DFT results

Calculations on Ag1 La1 Sb1 (P6$_3$/mmc) with BEEF-vdW yield a heat of formation of -0.77 eV atom⁻¹.
With PET-MAD-S 1.6 (machine-learned potential), we obtain for ordered Cd$_{0.8}$Zn$_{0.2}$S (R3m) (+0.8% biaxial strain parallel to (0001)) a strain energy E$_s$ of 0.978 meV/atom and an average in-plane stress (σ$_{xx}$ + σ$_{yy}$)/2 (tensile > 0) of 0.788 GPa.
Calculations on B1 AlN (+1.5% uniaxial strain parallel to [001]) with DFT-PBEsol yield an effective mass of electrons of 0.39 mₑ.
With HSE06+D3, we obtain for C2 N2 (Pbca) (under 2 GPa pressure) an effective mass of electrons of 1.73 mₑ.
Calculations on Ag1 H1 Se1 (Cc) with DFT-PBEsol (remark: doubtful) yield an atomic volume of 18.4 Å3/atom.
Calculations on Ge1 Pd5 (Cmme) with DFT-PBEsol yield an atomic volume of 14.5 Å3/atom.
Calculations on La2RhPt3Sn4 (P-4m2) (at 4 GPa) with DFT-PBEsol yield an atomic volume of 21.3 Å3/atom.
Calculations on Cr1 N4 Ti4 (I4/m) with DFT-HSE06 (remark: doubtful) yield an atomic volume of 10.3 Å3/atom.
Calculations on Ba3 Hf1 Mn1 O9 Ti1 (P3m1) with DFT-r2SCAN yield a net magnetization of 0.20 μB/atom.
Calculations on Ge2 O8 Ta1 Y1 (I$\bar{4}$m2) (+1.5% uniaxial strain parallel to [001]) with DFT-PBEsol (remark: doubtful) yield an effective mass of electrons of 0.45 mₑ.
Calculations on Br6 In1 Tl1 (R$\bar{3}$) with DFT (LDA) yield an atomic volume of 27.7 Å3/atom.
Calculations on S4 Sn3 Te4 V1 (P3m1) with DFT-HSE06 (remark: doubtful: it includes the strain energy of another functional's geometry) yield a heat of formation of -0.31 eV atom⁻¹.